Computed values

monoclinic HfO2 in P21/c, Sr on Hf's site next to interstitial H, net spin 1 μB at charge +2 and 0 μB at charge +1, in a metastable form at charge +1
functional: HISS
remark: the host also self-traps holes; from an extrapolated curve; such barriers missed their lab check, and real ones can be far lower
classical hole trapping barrier from configuration-coordinate potential energy curves, defect charge +1 before capture: 0.05 eV
Marcus barrier for valence-band hole capture by the +1 charge state: 0.05 eV